Calculated properties

Crystal, System, Theory, Remark, Result
fluorinated hexagonal (wurtzite) ZnO(10-10) with a surface F density of 11.9 nm⁻², "surface O atom (bonded to 4 Zn; 1.6 Å below the adsorbate-free surface's top heavy atom) beside intact adsorbed EtSH, adsorbate coverage of 0.75 per nm²", PBEsol ΔSCF on r2SCAN+rVV10 geometries, "its lab check passed, but had no case like this; the surface is metastable, as it has a lower form; a bond of the surface opens", "O 1s binding energy (referenced to the vacuum level of the adsorbate-free surface, calibrated to one measured line) 537.30 eV; ΔEB(O 1s) relative to the substrate line 0.11 eV"
amorphous HfO₂ surface at a coverage of 6.7 OH per nm², "surface O atom (bonded to H and Hf, and to Al of the adsorbate; donating an H bond to O; level with the adsorbate-free surface's top heavy atom) beside reacted Al(NMe2)3 (turned into C6H19AlN3 (with H from the slab, on Hf and O)), adsorbate coverage of 0.84 per nm²", PBEsol ΔSCF on r2SCAN+rVV10 geometries, "its lab check passed, but had no case like this; one small patch, and a learned potential made the glass; other products may be lower", "O 1s binding energy (referenced to the vacuum level of the adsorbate-free surface, calibrated to one measured line) 536.40 eV; ΔEB(O 1s) relative to the substrate line 1.89 eV"
"silanol-terminated SiO₂ (α-cristobalite, (101) face) with 4.9 single ≡Si–OH sites per nm²", "surface O atom (bonded to H and Si, and to Al of the adsorbate; donating an H bond to O; 0.1 Å below the adsorbate-free surface's top heavy atom) beside intact adsorbed AlI3, adsorbate coverage of 0.61 per nm²", r2SCAN ΔSCF on r2SCAN+rVV10 geometries, "its lab check passed, but had no case like this", "O 1s binding energy (referenced to the vacuum level of the adsorbate-free surface, calibrated to one measured line) 539.88 eV; ΔEB(O 1s) relative to the substrate line 1.90 eV; initial-state component of the O 1s binding energy shift with respect to the substrate line 1.95 eV; screening component of the substrate-referenced oxygen 1s binding-energy shift -0.05 eV"
"hydroxylated anatase TiO2(001), with 4.7 terminal OH per nm²", "surface O atom (bonded to Ti, and to Ti of the adsorbate; 0.1 Å below the adsorbate-free surface's top heavy atom; one of 2 alike) beside the adsorbed product of the step (O)2Ti(OiPr)2* + H2O → (O)2Ti(OH)(OiPr)* + iPrOH (earlier: Ti(OiPr)4 binds at O-H and loses OiPr as iPrOH, then the grafted group loses OiPr as iPrOH to another O-H), coverage 0.78 per nm²", HSE06 ΔSCF on r2SCAN+rVV10 geometries, "its lab check passed, but had no case like this; the real surface's full reconstruction is left out; the product may have lower forms", "O 1s binding energy (referenced to the vacuum level of the adsorbate-free surface, calibrated to one measured line) 535.86 eV; ΔEB(O 1s) relative to the substrate line 0.11 eV"
amorphous Al2O3 with 7.2 OH per nm², "surface O atom (bonded to 3 Al, and to Hf of the adsorbate; 1.8 Å below the adsorbate-free surface's top heavy atom) beside intact adsorbed Hf(OEt)4, coverage 0.45 per nm²", r2SCAN ΔSCF on r2SCAN+rVV10 geometries, "its lab check passed, but had no case like this; one small patch, and a learned potential made the glass; the surface is metastable, as it has a lower form; a bond of the surface opens", "O 1s binding energy (referenced to the vacuum level of the adsorbate-free surface, calibrated to one measured line) 535.65 eV; ΔEB(O 1s) relative to the substrate line -0.38 eV; initial-state component of the O 1s binding energy shift with respect to the substrate line -0.34 eV; screening component of the substrate-referenced oxygen 1s binding-energy shift -0.04 eV"
surface-hydroxylated m-ZrO₂(-111) (4.5 OH_br/nm²), "surface O atom (bonded to H and Zr, and to Ga of the adsorbate; accepting an H bond from O; 0.4 Å above the adsorbate-free surface's top heavy atom) beside intact adsorbed GaMe3, adsorbate coverage of 0.75 per nm²", r2SCAN ΔSCF on r2SCAN+rVV10 geometries, "its lab check passed, but had no case like this; a bond of the surface opens", "O 1s binding energy (referenced to the vacuum level of the adsorbate-free surface, calibrated to one measured line) 536.14 eV; ΔEB(O 1s) relative to the substrate line 1.48 eV; initial-state component of the O 1s binding energy shift with respect to the substrate line 0.44 eV; screening component of the substrate-referenced oxygen 1s binding-energy shift 1.04 eV"
fluorine-passivated Si(100)-2×1 surface with a single F on every dimer atom, "O atom (in O2Ru; bonded to Ru) of reacted RuO4 (split into O2Ru (on Si) and 2 × O (on Si)), adsorbate coverage of 0.85 per nm²", r2SCAN ΔSCF on r2SCAN+rVV10 geometries, "its lab check passed, but had no case like this; other products may be lower; less sure, as electrons probably drifted into a level that the hole pulls down", "O 1s binding energy (referenced to the vacuum level of the adsorbate-free surface, calibrated to one measured line) 536.49 eV"
adsorbate-free hexagonal La₂O₃(0001), "surface O atom (bonded to H and 3 La; 0.5 Å above the adsorbate-free surface's top heavy atom) beside reacted H2S (split into SH (on La) and H (on O)), adsorbate coverage of 0.83 per nm²", r2SCAN ΔSCF on r2SCAN+rVV10 geometries, "its lab check passed, but had no case like this; other products may be lower; a little less sure, as it converged slowly", "O 1s binding energy (referenced to the vacuum level of the adsorbate-free surface, calibrated to one measured line) 536.05 eV"